{"compound": "amorphous InGaZnO4 of low density (4.75 g/cm³)", "system": "O atom (neighbours Ga at 1.81 Å (which has 4 O), Zn at 1.89 Å (4 O), Zn at 1.93 Å (4 O)), defect-free, quenched sample 8, 1 eV broadening, energy scale calibrated to ZnO's measured peak", "method": "LAK with a full core hole on r2SCAN geometries", "remark": "not checked against measurements; a learned potential made the glass", "peak cross-section of the O K-edge absorption (1st of 2 peaks) [Mb]": 0.89, "peak cross-section of the O K-edge absorption (2nd of 2 peaks) [Mb]": 0.95}